At the r2SCAN level, neutral Sn(W) (next to 1 S and 5 Se) in SnW3S4Se4 [Pm, #6] (24-atom cell) shows a density of states N(E) averaged over approximately E_F ± 0.4 eV of 0.376 states/eV per atom.

According to LDA, Sb(N) in In4NP2As [Pmm2, #25] (1 in 4) has a density of states N(E) averaged over approximately E_F ± 0.4 eV of 0.077 states/eV per atom.

At the LDA level, Zn2Ca2Sr [I4/mmm, #139] shows a density of states N(E) averaged over approximately E_F ± 0.4 eV of 0.990 states/eV per atom.

At the WC level, ordered Hf0.5Ti0.5Nb2Ga3 [C2/m, #12] shows a density of states N(E) averaged over approximately E_F ± 0.4 eV of 0.489 states/eV per atom.